Computed values

Calculations on an O atom (bonded to 2 In and 1 Ga at 1.90 to 2.12 Å) in amorphous InGaZnO4 (defect-free, quenched sample 4) with r²SCAN (remark: such values missed their lab check; a learned potential made the glass) yield a C_Q(¹⁷O) of 5.27 MHz and a quadrupolar asymmetry of 0.59.